Q: What does r2SCAN+rVV10 give for a top Ga atom (originally bonded to 3 N and 2 Cl) carrying 1 OCH3 (the surface has 1 Cl fewer) on GaN(0001) with 3 Cl per 4 outermost Ga atoms (1.05 nm² supercell) (remark: the polar slab has an unscreened field)?
A: The Bader charge of the Ga atom is 1.74 e, the total Bader charge of the ligands is -0.63 e, the Ga atom outward displacement is -0.03 Å, the shortest bond distance from the Ga atom to the surface is 1.94 Å and the number of unbroken bonds between the Ga atom and the surface is 3.